DFT results

When Ga₂BN₃ (Amm2) is calculated with GLLB-SC, the effective mass of electrons is 0.39 m0.